HfO7TiY2 (space group Cm), neutral O vacancy (V_O) (site 2 of 5), relative to the pure elements, supercell of 33 atoms / GGA-PBEsol / formation enthalpy: 6.43 eV
S2Se2TeZn5 (space group R3m), (11-20)-oriented surface, thickness t = 8.1 Å / Stillinger-Weber (force field) / surface energy: 0.90 J/m²
GaInSe2 (space group P63mc) / PBE+D3(BJ) / ΔEf: -0.50 eV per atom
strontium tellurite (space group P21/m) / r²SCAN / mh* (harmonic average over directions): 0.496 m₀
N5Sc3Y2 (space group I4/mmm), neutral Sc vacancy (V_Sc) (site 2 of 2), supercell of 50 atoms / GGA-PBE / average outward relaxation of the first-neighbor shell around the defect: 0.219 Å / largest host-atom relaxation distance: 0.289 Å
Sr4Bi3 (space group I-43d) / WC (remark: doubtful: the average over energy may be far from the value at the Fermi level itself, and can even change the other way) / DOS within ~0.4 eV of EF: 0.546 states/eV per atom
wurtzite aluminum antimonide, (11-20)-oriented surface, thickness t = 6.5 Å / GGA-PBEsol / surface energy: 0.60 J/m²
NbSSe (space group R3m), free-standing 2D crystal, 3-layer slab / vdW-DF-cx (remark: doubtful) / WF: 5.96 eV
CdClMgO5Zn4 (space group P1), widely separated impurity pair / rVV10 (remark: doubtful: it includes the strain energy of another functional's geometry) / pair interaction energy E_int (negative values indicate attraction): 0.091 eV
CsRbOs4O12 (space group I-4m2), neutral Os vacancy, 36-atom cell, from the pure elements / r²SCAN (remark: doubtful: it includes the strain energy of another functional's geometry) / formation enthalpy: 3.94 eV
PtSSe5Sn2, free-standing 2D crystal / GGA-PBE (remark: doubtful) / conduction band minimum below the vacuum level: 4.56 eV
Cu10Hg2S13Sb4 (space group I-42m), Zn-on-Cu substitution (Zn_Cu) (site 1 of 3), 1/10 substitution / PBE+D3(BJ) / computed largest Eg near the Fermi energy: 0.289 eV / computed energy of the lowest unoccupied state relative to the highest occupied state: 0.000 eV
Cl6FeRu (space group R3) / GGA-PBE (remark: doubtful: it includes the strain energy of another functional's geometry) / ΔEf: -0.73 eV per atom
CdSe2Zn (space group R3m), (11-20)-oriented surface, thickness t = 6.1 Å / revPBE / conduction band minimum below the vacuum level: 3.60 eV
Ni2Sc2Sn (space group P4/mbm), (1 0 0)-oriented surface, thickness t = 7.1 Å / GGA-PBE / surface energy: 1.42 J/m²
Al2AsIn3Sb4 (space group Imm2) / r²SCAN / volume per atom: 31.3 Å³ per atom